DFT results

transition-state theory on rev-vdW-DF2//r²SCAN+rVV10 (no better than guessing on published processes) gives the initial uptake of HfCl4 after the inhibitor diethyl sulfide (100 Pa; a full layer wherever it stays) on bare Cu(111) versus amorphous SiO2 with 4.1 OH per nm² (precursor at 10 Pa) (remark: this method missed its lab check on sticking probabilities; first steps on ideal surfaces, not a film's selectivity; one patch of a glass that a learned potential made; the limits are for a further step that takes 1 s or no time; the slab has a lower form; this approach missed its lab check on selectivity; uptake on Cu(111) is rough) a lower limit of log10 r_uptake(Cu(111)) − log10 r_uptake(SiO₂) at 150 °C of -8.7, a lower limit of log10 r_uptake(Cu(111)) − log10 r_uptake(SiO₂) at 250 °C of -9.8, a lower limit of log10 r_uptake(Cu(111)) − log10 r_uptake(SiO₂) at 350 °C of -10.1, an upper estimate of log10 of the uptake rate on Cu(111) relative to SiO₂ at 150 °C of 0.1, an upper estimate of log10 of the uptake rate on Cu(111) relative to SiO₂ at 250 °C of 0.4 and an upper estimate of log10 of the uptake rate on Cu(111) relative to SiO₂ at 350 °C of 0.9.